Computed values

[DFT (PBEsol)] Sc2PdSi2 in #127: incompressibility = 129 GPa